First-principles data

We ran PBEsol+D3(BJ) on V_Cl[0] in Br1 Cl1 Sr1 (No. 129) (supercell of 24 atoms) and found that its total spin moment per cell is 0.999 μ_B and its largest on-site spin moment is 0.027 μ_B.

We ran hybrid DFT (HSE06) on Fe6 Ge6 Mn1 (No. 191) and found that its electronic density of states near the Fermi level (within about 0.4 eV) is 0.331 states/eV per atom, its spin polarisation near the Fermi level is -5.65 % and its largest on-site spin moment is 4.256 μ_B.